{"formula": "nickel orthoarsenate", "sg": "Cmce", "xc": "r2SCAN+U+rVV10", "remark": "without scattering by spins", "lattice thermal conductivity along a at 300 K by the Boltzmann equation in r2SCAN+U [W/(m K)]": 16.70, "lattice thermal conductivity along b at 300 K by the Boltzmann equation in r2SCAN+U [W/(m K)]": 14.42, "lattice thermal conductivity along c at 300 K by the Boltzmann equation in r2SCAN+U [W/(m K)]": 18.27, "mean lattice thermal conductivity with one isotope of each element at 300 K by the Boltzmann equation in r2SCAN+U [W/(m K)]": 16.64, "lattice thermal conductivity in its best direction at 300 K by the Boltzmann equation in r2SCAN+U [W/(m K)]": 18.27}